DFT results

gas-phase ion-pair formation e⁻ + AlMe(NiPr2) → Al(NiPr2)⁺ + CH3⁻ + e⁻ / B2GP-PLYP-D3(BJ)//ωB97X-D3(BJ) (remark: not checked against measurements) / thermodynamic energy threshold E_thr at 0 K 9.02 eV
H₃PO₄ + SiH(OSiH₃)₃ → P(O)(OH)₂(OSiH(OSiH₃)₂) + SiH₃(OH) in water, 1 M in pure H2O, no dissociation, no explicit solvent waters / LC-ωPBE-D3(BJ)/SMD//B3LYP-D4 (remark: checked against only a few measurements) / ΔrG(25 °C) 11.6 kJ/mol
reaction Ti(N(CH3)2)2(NH2)(Cp)* → Ti(N(CH3)2)(NH2)(Cp)* + N(CH3)2* on N/Ti-terminated TiN(100) / r²SCAN+rVV10//rev-vdW-DF2 (remark: the same calculation in rev-vdW-DF2 missed its lab check; the barrier may be too low, as DFT didn't follow the whole path) / forward activation barrier from the adsorbed reactant 0.43 eV
SiCl₂ on a Si(100)-(2×1) slab whose dimer atoms each carry one H, coverage 0.85 per nm², reacted: its Si on 2 Si, inserted into a surface bond, and in the surface 1 Si-Si bond opened / r²SCAN+rVV10 (remark: not checked against measurements; other products may be lower) / E_ads for reactive adsorption from the gas phase (negative if exothermic) -0.97 eV
Al-substituting Mn at the [001] symmetric tilt Σ5 (310) grain boundary in CsCl-type NiAl, one solute per 0.78 nm² of boundary area / RPBE (remark: not checked against measurements) / effect of solute on work of separation, per solute atom, Rice-Wang (positive = cohesion-enhancing, negative = embrittling), without solute rearrangement to other surface sites 0.08 eV
4H-SiC in P6₃mc, vacancy on the C sublattice paired with a vacancy on the Si sublattice, on a hexagonal C lattice site and a quasi-cubic Si lattice site, total spin moment 0 μB in the -2 charge state and 1 μB in the -3 charge state / HSE06 / configuration-coordinate difference ΔQ between the q = -2 and q = -3 equilibrium geometries 1.62 amu^½ Å / largest atomic displacement between the -2 and -3 charge states 0.18 angstrom
non-crystalline In–Ga–Zn oxide with [In]:[Ga]:[Zn] = 4:1:1, O atom (bonded to 2 In and 2 Ga at 1.88 to 2.63 Å), defect-free, melt-quenched sample 2 / r2SCAN (remark: such values missed their lab check; a learned potential made the glass) / C_Q(¹⁷O) 4.06 MHz / asymmetry ηQ of the quadrupole coupling tensor 0.64
WSi₂, ledge along [11̄0] on the (110)-oriented surface, C11b structure, unreconstructed, one layer high, from the vicinal (2 2 -1) surface with terraces 15.6 Å wide, third lowest-energy edge termination in PBEsol at midway chemical potentials, whose least coordinated atom is W with 5 neighbours, with 1 fewer Si atom per period than the crystal and its terraces would have / PBEsol (remark: the same calculation in r2SCAN+rVV10 missed its lab check; the unreconstructed terrace may be unstable against steps) / step formation energy per period at chemical potentials midway between the elemental limits 1865 meV / ledge energy per unit length at the centre of the chemical potential window set by the pure elements 411.5 meV/Å / E_step per period (W-rich, μ_W = μ of pure W) 1530 meV / E_step per period (Si-rich, μ_Si = μ of pure Si) 2200 meV
the reaction Ru(tmm)* + O* → Ru* + CH2C(CH2)CH2O* on Ru(0001), tmm: trimethylenemethane / RPBE//rev-vdW-DF2 (remark: this method puts whole depositions too far uphill) / ΔEr (each adsorbed species calculated separately) 0.86 eV
the gas-phase protolysis TiF4 + CH3CH(CH3)OH → Ti(CH3CH(CH3)O)F3 + HF / r²SCAN-D4//ωB97X-D3(BJ) (remark: the same calculation in ωB97M-V missed its lab check on transition metals' reaction enthalpies) / ΔH_rxn at 298 K 18.7 kJ/mol
Cs in P6₃/mmc, r2SCAN-optimized geometry / HSE06 + Boltzmann transport with a constant mean free path (remark: the same calculation in r2SCAN missed its lab check) / 1/(e·abs(mean RH)) at 295 K 0.936 ×10²² cm⁻³ / μH/λ at 295 K (mean free path λ in nm) 2.08 cm² V⁻¹ s⁻¹
sinoite (Si₂N₂O), H in an interstitial position, charge -1, C1 symmetry, local vibrational mode: the 2nd highest of 2, a bend or wag of H across its bond to Si / PBEsol at r²SCAN's lattice (remark: may lie within the host's longitudinal optical band) / harmonic vibrational frequency 1206 cm-1
hydrogen interstitial (H_i) in the vicinity of the interface between HfO₂/SiO₂ and Si₀.₇₅Ge₀.₂₅(001) coherently strained to silicon, depth 0.4 Å in Si₀.₇₅Ge₀.₂₅ from interface 4 between its lower (001) face and SiO₂, coordinated by 2 Si at q = +1, by 1 Si at q = -1 / TASK (remark: one site in one model; the same calculation in HSE06 missed its lab check) / Fermi level position above the Si₀.₇₅Ge₀.₂₅ VBM where the stable charge state changes between +1 and -1 0.23 eV
dissociative attachment process e + LaI₂(OH) → I + LaI(OH)⁻ in the gas phase / CCSD(T)//ωB97X-D3(BJ) (remark: not checked against measurements) / thermodynamic energy threshold E_thr at 0 K 2.68 eV
amorphous In-Zn oxide (In:Zn = 1:3), Zn atom (bonded to 4 O; 2.62 Å from the defect) at interstitial H (charge +1; as a hydroxyl; nearest metals Zn at 2.5 Å, Zn at 2.5 Å, Zn at 2.5 Å, Zn at 2.6 Å and Zn at 2.7 Å) / HSE06 on r²SCAN geometries (remark: such values missed their lab check; a learned potential made the glass; the sign means little, as η is near 1) / electric quadrupole interaction constant C_Q(⁶⁷Zn) 18.6 MHz
the gas-phase reaction Sc(NEtMe)3 → ScH(NEtMe)2 + MeN=CHMe / PBE0-D3(BJ) / transition-state imaginary wavenumber (magnitude) 258 cm-1 / C-H distance of the breaking bond at the TS 2.137 angstrom / Sc-N distance of the breaking bond at the TS 2.227 angstrom / forming Sc-H bond length in the transition state 1.928 angstrom
α-Al₂O₃, substitutional Sb on the Al site, lowest-energy configuration for each charge state / r2SCAN (remark: not checked against measurements) / (1-/0) level relative to the valence band maximum 6.02 eV / pressure coefficient of ε(0/-1) − EV 25 meV/GPa / pressure dependence of the (0/-1) level depth below EC, d(EC − ET)/dP 25 meV/GPa
adlayer of TiCp on Si/Ti-terminated C54-TiSi2(131) (axes a < b < c), surface cell area 1.11 nm² / rev-vdW-DF2 (remark: at best metastable in rev-vdW-DF2) / electron work function at a surface coverage of 5.4 nm⁻² 3.34 eV / mean net charge per adsorbate from Bader analysis, coverage 5.4 per nm² 0.30 e
O₂(ads) on O-precovered Rh(111) with an O areal density of 9.9 × 10^14 cm⁻², surface cell area 1.01 nm² / rev-vdW-DF2 (remark: this method missed its lab check on clean surfaces; the layer rearranges into a higher form than its reference, and a lower one may exist; an adsorbed state may be short-lived; the search may have missed a lower arrangement of the layer) / ΔE_ads relative to the clean surface (positive = weaker adsorption) 1.28 eV
a vacancy of O at the 180° domain wall on (010) in polar orthorhombic (Pca21) Hf0.5Zr0.5O2, with the tetragonal pattern kept and the polar layers in register, cations ordered in planes that alternate along c, charge +1, defect at (0.25, 0.75, 0.25) of the non-polar parent's cell, 3-fold O site, one defect per 53 Å² of wall / PBEsol on r²SCAN+rVV10 geometries (remark: not checked against measurements; uncorrected for its images' field, which can attract the wall) / absolute energy difference between the two domains 0.024 eV
non-crystalline In–Ga–Zn oxide with [In]:[Ga]:[Zn] = 2:2:1, O atom (neighbours In at 2.09 Å (which has 5 O), In at 2.11 Å (5 O), Ga at 2.14 Å (5 O), In at 2.19 Å (6 O); 3.52 Å from the defect) at interstitial H (charge -1; as H on metal; nearest metals In at 1.9 Å, In at 2.0 Å, Zn at 2.5 Å, Ga at 2.7 Å and Zn at 3.1 Å) / r2SCAN (remark: such values missed their lab check; a learned potential made the glass; usually not the lowest form at this charge; includes a lasting rearrangement of the glass) / C_Q(¹⁷O) -1.38 MHz / asymmetry ηQ of the quadrupole coupling tensor 0.59
amorphous InGaZnO4, Zn atom (bonded to 4 O; 3.21 Å from the defect) at interstitial H (charge -1; as H on metal; nearest metals Zn at 1.6 Å, Zn at 1.7 Å, Zn at 3.0 Å, Ga at 3.1 Å and Zn at 3.2 Å) / HSE06 on r²SCAN geometries (remark: such values missed their lab check; a learned potential made the glass; usually not the lowest form at this charge) / electric quadrupole interaction constant C_Q(⁶⁷Zn) 22.3 MHz
ZrN in Fm-3m, dissolved Si, rich limits set by the pure elements or spontaneous vacancies, ignoring other compounds / RPBE on r²SCAN geometries (remark: the same calculation in r2SCAN missed its lab check) / activation energy for Zr-vacancy-mediated diffusion at equilibrium under Zr-rich conditions, referenced to the most stable site 7.13 eV / equilibrium activation energy Q for diffusion via N vacancies in the Zr-rich limit, measured from its lowest-energy site 3.05 eV / equilibrium activation energy Q for diffusion via Zr vacancies in the N-rich limit, measured from its lowest-energy site 3.26 eV / activation energy for N-vacancy-mediated diffusion at equilibrium under N-rich conditions, referenced to the most stable site 7.05 eV
dissociative electron attachment to gas-phase CF₂ClI yielding Cl⁻ and CF₂I / CCSD(T)//ωB97X-D3(BJ) (remark: not checked against measurements) / thermodynamic energy threshold E_thr at 0 K -0.17 eV
the reaction SiCl3N(CH3)2* → N(CH3)2* + SiCl3* on Si-terminated IrSi(011) (axes b < a < c) / RPBE//rev-vdW-DF2 (remark: only an estimate, as no saddle converged; further bonds break past the saddle; the reactant is unbound in this method, so this means little) / forward activation barrier from the adsorbed reactant 0.34 eV
the reaction AlH3(N(CH3)3)* → AlH2(N(CH3)3)* + H* on Al-terminated RuAl(100) / optB88-vdW//rev-vdW-DF2 (remark: the same calculation in rev-vdW-DF2 missed its lab check) / forward activation barrier from the adsorbed reactant 0.86 eV / saddle-point energy with respect to the gaseous reactant -1.21 eV
diamond-cubic Ge in Fd3̄m, Cr at a substitutional site, net spin moment: 2 μB for charge 0, 3 μB for charge -1 / HISS (remark: may be a broken-symmetry spin state; such values missed their lab check) / vertical emission energy for radiative electron capture at charge state 0 0.48 eV / vertical photoionization energy for electron emission from charge state -1 0.75 eV / vertical emission energy for radiative hole capture at charge state -1 0.31 eV / vertical photoionization energy for hole emission from charge state 0 0.58 eV
α-quartz SiO₂, Na in an interstitial position, charge 0, spin 1/2, about C1 symmetry, nucleus: O with 2 Si at 1.60 to 1.61 Å, 3.73 Å from the atom with the most spin / HSE06 (remark: this charge is never the stable one) / principal component of A(¹⁷O) with the smallest absolute value -9.98 MHz / principal component of A(¹⁷O) with the second-largest magnitude -10.0 MHz / ¹⁷O principal hyperfine coupling constant (largest in magnitude) -13.0 MHz / core-polarization contribution to the ¹⁷O isotropic hyperfine coupling constant 0.43 MHz
the reaction SiH3F* → SiH3* + F* on Mo(111) / harmonic transition-state theory on RPBE//rev-vdW-DF2 (remark: it probably has a faster way to split; DFT didn't follow the whole path) / log10 kf(200 °C) in s⁻¹ 11.5 / log10 kf(300 °C) in s⁻¹ 11.8 / log10 kf(400 °C) in s⁻¹ 12.1 / base-10 logarithm of the per-site reverse rate constant in s⁻¹ at 300 °C and unit coverages -1.0 / log10 of the fraction of gas-phase collisions with the surface that lead to reaction at 300 °C 0.0
Y,F-codoped polar orthorhombic ZrO₂ (Pca2₁) with Y on 6.25% of cation sites and F on 3.12% of anion sites, zero external stress, one special quasi-random Zr₃₀Y₂O₆₂F₂ cell, domain-wall-free switching with interchange of the spacer and polar layers / PBEsol (remark: not checked against measurements) / polarization reversal barrier 56.0 meV per formula unit / relative energy of the reversed state (initial state = 0, dopants not redistributed) 35.4 meV per formula unit / spontaneous polarization Ps (half the switched charge along c) 51.2 μC cm⁻²
wurtzite AlN in P6₃mc, substitutional C on the N site, charge +1, spin 1, about C1 symmetry, nucleus: N with 4 Al at 1.85 to 1.92 Å, 3.14 Å from the atom with the most spin, mean of 2 alike / DD-PBE0 on HSE06 geometries / ¹⁴N isotropic hyperfine coupling constant 1.83 MHz / ¹⁴N dipolar HFCC A_dip (A∥ = A_iso + 2A_dip) 1.54 MHz / ¹⁴N nuclear quadrupole coupling constant 0.38 MHz / ∫(ρ↑ − ρ↓) dV over the atom's Voronoi cell 0.052 electrons
non-crystalline In–Ga–Zn oxide with [In]:[Ga]:[Zn] = 1:1:2, O atom (bonded to 1 Ga and 2 Zn at 1.87 to 1.90 Å), defect-free, melt-quenched sample 6 / r²SCAN with semicore states (remark: such values missed their lab check; a learned potential made the glass) / C_Q(¹⁷O) 4.70 MHz